Within r²SCAN, an orthorhombic HfO2(100) slab (space group Pmn2_1, orthorhombic) (film thickness 8.5 Å) is found to have a calculated minimum direct band gap of 3.541 eV. As measured, bulk HfO2 (phase not stated) has a smallest direct gap of 5.9 eV.

tetragonal TlAlPo2 (space group I4/mcm, tetragonal) was studied in HSE, where its calculated minimum direct band gap equals 0.693 eV.

Within HSE, a rhombohedral RbCaCl3(11-20) slab (space group R3c, rhombohedral) (film thickness 7.5 Å) is found to have a calculated minimum direct band gap of 6.147 eV.

Within HSE, a 2D sheet of monoclinic CaPb2O2Cl2 (space group C2/m, monoclinic) (2 ML) is found to have a calculated minimum direct band gap of 3.750 eV.

The (11-20) surface of RbNaPb2As2 (space group P3m1) (4.3 Å film) was studied in r²SCAN, where its calculated minimum direct band gap equals 1.082 eV.

triclinic CsTiSeS2 (space group P-1, triclinic) was studied in HSEsol+SOC, where its calculated minimum direct band gap equals 1.769 eV.

a monoclinic SrTeO4(001) slab (space group C2/c, monoclinic) (film thickness 8.2 Å) was studied in HSE03, where its calculated minimum direct band gap equals 2.713 eV.

A 2D sheet of rhombohedral CaPS3 (space group R-3, rhombohedral) (4 ML) was studied in HSE06+D3, where its calculated minimum direct band gap equals 3.963 eV.

Within HISS+SOC, Pb4SnS4Se (space group Imm2) is found to have a calculated minimum direct band gap of 0.252 eV.

Within HSE, an orthorhombic In2TeS(110) slab (space group Pmn2_1, orthorhombic) (film thickness 15.6 Å) is found to have a calculated minimum direct band gap of 1.658 eV.

Within HSE, a cubic KHgTlTe(110) slab (space group F-43m, cubic) (film thickness 8.5 Å) (remark: doubtful: the cells may differ in a second way, such as a distortion that only some of them made, so their differences needn't come from the stated change) is found to have a calculated minimum direct band gap of 1.408 eV.

Within HSE, a rhombohedral Cs4RbCuSb2(10-10) slab (space group R-3m, rhombohedral) (film thickness 9.1 Å) is found to have a calculated minimum direct band gap of 0.278 eV.

a monoclinic FeSbSe(010) slab (space group P2_1/c, monoclinic) (film thickness 12.1 Å) was studied in v2-sregTM (remark: doubtful: the gap is so narrow that the bands may be crossed or inverted), where its calculated minimum direct band gap equals 0.359 eV.

Within HSE, a trigonal MgCdSSe(11-20) slab (space group P3m1, trigonal) (film thickness 10.4 Å) is found to have a calculated minimum direct band gap of 3.164 eV.

Within mTASK, hexagonal AsSeCl (space group P6_3mc, hexagonal) is found to have a calculated minimum direct band gap of 1.936 eV.

Within HSE, Pb3SnSSe3 (space group Cm) is found to have a calculated minimum direct band gap of 0.637 eV.

Within HISS, an orthorhombic Ga2Al3As4Sb(010) slab (space group Imm2, orthorhombic) (film thickness 6.1 Å) is found to have a calculated minimum direct band gap of 1.126 eV.

an orthorhombic Cs2NiPo2(010) slab (space group Immm, orthorhombic) (film thickness 8.4 Å) was studied in HSE12, where its calculated minimum direct band gap equals 1.620 eV.

an orthorhombic In5PAs2Sb2(100) slab (space group Imm2, orthorhombic) (film thickness 4.4 Å) was studied in HISS+SOC, where its calculated minimum direct band gap equals 2.185 eV.

Within GGA-PBEsol, orthorhombic Ag2SnTe3 (space group Cmc2_1, orthorhombic) (remark: doubtful: the gap is so narrow that the bands may be crossed or inverted) is found to have a calculated minimum direct band gap of 0.060 eV.

an orthorhombic ScIn2N3(010) slab (space group Immm, orthorhombic) (film thickness 9.3 Å) was studied in HSE, where its calculated minimum direct band gap equals 1.584 eV.

Within r²SCAN, a cubic CsLiSeO4(110) slab (space group F-43m, cubic) (film thickness 14.4 Å) is found to have a calculated minimum direct band gap of 4.394 eV.

HgZn2S2Se (space group P3m1) was studied in DFT-LDA, where its calculated minimum direct band gap equals 0.373 eV.

monoclinic Pb2STe (space group C2/m, monoclinic) was studied in HSE, where its calculated minimum direct band gap equals 1.043 eV.

Within GGA-PBEsol, an orthorhombic LiHTe(110) slab (space group Pmc2_1, orthorhombic) (film thickness 11.2 Å) is found to have a calculated minimum direct band gap of 2.217 eV.

Within HISS, an orthorhombic Ca2BN2F(001) slab (space group Pnma, orthorhombic) (film thickness 14.9 Å) is found to have a calculated minimum direct band gap of 4.014 eV.

The (11-20) surface of In4PSb3 (space group R3m) (4.5 Å film) was studied in HSE, where its calculated minimum direct band gap equals 2.018 eV.

a cubic PdTl2Cl6(111) slab (space group Fm-3m, cubic) (film thickness 11.2 Å) was studied in MGGAC, where its calculated minimum direct band gap equals 1.606 eV.

The (11-20) surface of CsRbY2Se4 (space group P-6m2) (4.2 Å film) was studied in r²SCAN, where its calculated minimum direct band gap equals 3.060 eV.

Within HISS, monoclinic SrMg2Bi2 (space group C2/m, monoclinic) is found to have a calculated minimum direct band gap of 0.790 eV.

Within HSE06+D3, a sheet of YHSe2 (space group P21/m) (2 layers) is found to have a calculated minimum direct band gap of 3.031 eV.

an orthorhombic In2STe2(100) slab (space group Imm2, orthorhombic) (film thickness 8.7 Å) was studied in HSE, where its calculated minimum direct band gap equals 2.282 eV.